Computed values

| Crystal | System | Method | Remark | log10 of the pseudo-first-order rate constant (s⁻¹) for reaction of a free site with the gas at 1 Torr and 100 °C | log10 of the pseudo-first-order rate constant (s⁻¹) for reaction of a free site with the gas at 1 Torr and 200 °C | log10 of the pseudo-first-order rate constant (s⁻¹) for reaction of a free site with the gas at 1 Torr and 300 °C | log10 of the pseudo-first-order rate constant (s⁻¹) for reaction of a free site with the gas at 1 Torr and 400 °C | log10 surface reaction rate constant (s⁻¹, from the adsorbed state, 100 °C) | log10 surface reaction rate constant (s⁻¹, from the adsorbed state, 200 °C) |
|---|---|---|---|---|---|---|---|---|---|
| hydrogen-passivated Si(100)-2×1 surface with one H bonded to each dimer Si atom | reaction Si-H* + Si2H6 → Si-SiH3* + SiH4 (ligand exchange on a hydrogen-ended surface), A_cell = 1.18 nm² | transition-state theory on HSE06-D3(BJ)//r2SCAN+rVV10 with a ωB97M-V cluster correction | not checked against measurements | -26.4 | -20.4 | -16.4 | -13.7 | -21.7 | -14.5 |